Simulation summary

We ran RPBE//r²SCAN+rVV10 on the reaction OH(surface) + HCl(g) → Cl(surface) + H2O(g) on (010) surface of β-Ga2O3, hydroxylated with 5.8 terminal and 5.8 bridging OH groups per nm², following replacement of 5.8 of these groups per nm² with chlorine atoms (1.37 nm^2 surface supercell) (remark: not checked against measurements) and found that its mean reaction energy between zero coverage and this coverage is -0.29 eV and its interval-averaged reaction energy (coverage from 2.9/nm² to the current coverage) is -0.07 eV.